Computed values

TaMoS4 (space group No. 51), 2D sheet, 2-layer-thick film by HISS+SOC → WF 6.34 eV
(110) Y3Te2Se surface (space group No. 139), slab thickness = 11.8 Å by r²SCAN+SOC → WF 3.01 eV
Rh4Sn3Sb (space group No. 6), neutral tin self-interstitial (Sn_i), 32-atom supercell by HSE06 (remark: doubtful: a label or description may not fit the structure that was computed) → N(E) within ~0.4 eV of EF 0.299 states/eV per atom
Nb8V2Mo, (100)-oriented slab, ~8 Å thick, indexed on the ordered crystal's axes, outermost V replaced by W by r2SCAN → theoretical energy gap 0.00 eV
Be4SeTe3 (space group No. 115), sulfur substitutional on tellurium (S_Te) (site 1 of 2), 1 of 24 replaced by PBEsol → substitution energy -1.15 eV
(010) In2MnNiO6 surface (space group No. 14), slab thickness = 10.6 Å by vdW-DF2 → magnetic moment per atom 0.50 μ_B/atom
(110) LaPt surface (space group No. 225), slab thickness = 8.4 Å by PBEsol → surface formation energy 1.11 J/m²
silica (space group No. 4), palladium substitutional on silicon (Pd_Si) (site 2 of 2), 1 of 16 replaced by SOGGA11-X (remark: doubtful) → theoretical largest Eg near the Fermi energy 3.936 eV; vs experimental value: undoped SiO2 (hexagonal, P3121): band gap = 8.9 eV (direct)
BaYF5 (space group C2/c) by GW (G₀W₀@r²SCAN) → theoretical largest Eg near the Fermi energy 10.91 eV, theoretical gap between the highest occupied and lowest unoccupied levels 10.91 eV
Si4GeSn3 (space group No. 25) by HSE06 → N(E) within ~0.4 eV of EF 0.020 states/eV per atom
(111) Rh3Sn surface (space group No. 221), slab thickness = 4.5 Å by HSE06 → WF 4.61 eV
Ga4NPAs2 (space group I-42m) by GFN1-xTB (tight binding) → compression modulus 67 GPa
CoNi2B (space group No. 63) by MACE-MPA-0 (machine-learned potential) → compression modulus 218 GPa
Pt2PdGe (space group No. 69), neutral germanium on the palladium site (Ge_Pd), 32-atom supercell by HSE06 → N(E) within ~0.4 eV of EF 0.302 states/eV per atom
Y6MoO12 (space group No. 148), lanthanum substitutional on yttrium (La_Y), doped with 5.56% lanthanum by HSE06 (remark: doubtful: the cell may not be fully relaxed) → theoretical largest Eg near the Fermi energy 3.736 eV, theoretical gap between the highest occupied and lowest unoccupied levels 3.736 eV
NbMoN2 (space group No. 162) by HSE06 → cell volume per atom 10.2 Å³ per atom
MoTaS2Se2 (space group No. 187) by r²SCAN+D3(BJ) → N(E) within ~0.4 eV of EF 0.423 states/eV per atom
(11-20) TaNiGa surface (space group No. 187), slab thickness = 10.3 Å by PBEsol → N(E) within ~0.2 eV of EF 0.823 states/eV per atom
Sc4CoRh5Sn4 (space group Pm) by PET-OMat-S (machine-learned potential) → cell volume per atom 18.3 Å³ per atom
HgGa4Sb4Se (space group No. 160), germanium substitutional on gallium (Ge_Ga) (site 4 of 4), 1 of 16 replaced by r2SCAN → unit cell dimension a 4.358 Å, c-axis lattice parameter 53.27 Å, average distance from the dopant site to its 4 nearest neighbors 2.703 Å, volumetric strain based on volume per atom 0.895 %
Ba2ScBiO6 (space group No. 148), neutral lithium in an interstitial position (Li_i), supercell size: 30 atoms, reference: pure elements by optB88-vdW (remark: doubtful: it includes the strain energy of another functional's geometry) → defect formation energy 0.00 eV
(100) Ta10W surface (space group No. 12), slab thickness = 11.7 Å by PET-MAD-S 1.6 (machine-learned potential) → surface formation energy 2.94 J/m²
Mn4CoPd2Ni (space group I4/mmm) by MACE-MPA-0 (machine-learned potential) → formation energy per atom -0.06 eV atom⁻¹
TaPtSi (space group No. 216) by SCAN → N(E) within ~0.4 eV of EF 1.033 states/eV per atom
FeCoSi, (010)-oriented slab, ca. 7 Å thick by LDA → magnetic moment per atom 0.95 μ_B/atom
molybdenum borocarbide (space group No. 63) by MACE-MPA-0 (machine-learned potential) → cell volume per atom 10.4 Å³ per atom
TbPd2Sn (space group Fm-3m), (110) surface, 9.5 Å film by HSE06 (remark: doubtful: it includes the strain energy of another functional's geometry) → surface formation energy 0.94 J/m²
Hf3Pt2Se10 (space group No. 12) by rVV10 → formation energy per atom -0.88 eV atom⁻¹
AuCoS2 (space group No. 13), neutral gold on the sulfur site (Au_S), supercell size: 32 atoms, reference: pure elements by HSE06 (remark: doubtful: it includes the strain energy of another functional's geometry) → defect formation energy 2.81 eV
Rb3RhF6 (space group No. 2), neutral rubidium self-interstitial (Rb_i), supercell size: 30 atoms, reference: pure elements by PBEsol → defect formation energy -0.12 eV
Ta2CSb2 (space group R-3m), sheet, 3 layers by r²SCAN+rVV10 (remark: doubtful) → WF 4.54 eV
Ba2Ag3In4Ga (space group No. 21), magnesium substitutional on indium (Mg_In) (site 3 of 3), 1 of 12 replaced by PBEsol → N(E) within ~0.4 eV of EF 0.541 states/eV per atom